| Formula | Space group | Functional | Result | observed |
|---|---|---|---|---|
| CaCu2O4 | No. 88 | DFT-PBEsol | ρ_calc 5.06 g/cc; ΔE vs. competing phases -70 meV/atom | - |
| Ti2GaN | P4/nmm | DFT-r2SCAN | ρ_calc 5.75 g/cc; ΔE vs. competing phases 209 meV/atom; cohesion energy 5.37 eV/atom; D(E_F) 0.48 per eV per atom | Ti2GaN (hexagonal, P63/mmc): density 5.75 g/cm³ (calculated from lattice parameters) |
| AlBaCuS7Si2 | No. 144 | DFT-r2SCAN | ρ_calc 3.18 g/cc; cohesion energy 4.43 eV/atom | - |
| AgAu8In2 | No. 71 | DFT-r2SCAN | ρ_calc 15.23 g/cc; ΔE vs. competing phases 7 meV/atom; cohesion energy 3.30 eV/atom; D(E_F) 0.34 per eV per atom | - |
| BaEuFe2O5 | No. 123 | DFT-r2SCAN | ρ_calc 6.81 g/cc; ΔE vs. competing phases -11 meV/atom; cohesion energy 5.51 eV/atom; D(E_F) 0.76 per eV per atom | - |
| TiTa2V2C3 | R-3m | DFT-r2SCAN | ρ_calc 9.62 g/cc; ΔE vs. competing phases 50 meV/atom; cohesion energy 7.30 eV/atom; D(E_F) 0.27 per eV per atom | - |
| MnO2Zn | No. 33 | DFT-r2SCAN | ρ_calc 5.10 g/cc; ΔE vs. competing phases 17 meV/atom; cohesion energy 4.35 eV/atom | - |
| Ti4Cu2O | Fd-3m | DFT-r2SCAN | ρ_calc 6.02 g/cc; ΔE vs. competing phases -37 meV/atom; cohesion energy 5.17 eV/atom; D(E_F) 0.57 per eV per atom | - |
| V5B6 | Cmmm | DFT-r2SCAN | ρ_calc 5.59 g/cc; ΔE vs. competing phases 4 meV/atom; cohesion energy 6.39 eV/atom; D(E_F) 0.34 per eV per atom | - |
| BMoW | No. 69 | DFT-r2SCAN | ρ_calc 13.18 g/cc; ΔE vs. competing phases 49 meV/atom; cohesion energy 6.90 eV/atom; D(E_F) 0.61 per eV per atom | - |
| ZrTa3Re4 | P4/mmm | DFT-r2SCAN | ρ_calc 17.30 g/cc; ΔE vs. competing phases 29 meV/atom; D(E_F) 0.54 per eV per atom | - |
| BiGaGe7O18 | P-1 | DFT-r2SCAN | ρ_calc 6.73 g/cc; ΔE vs. competing phases 43 meV/atom; cohesion energy 4.78 eV/atom | - |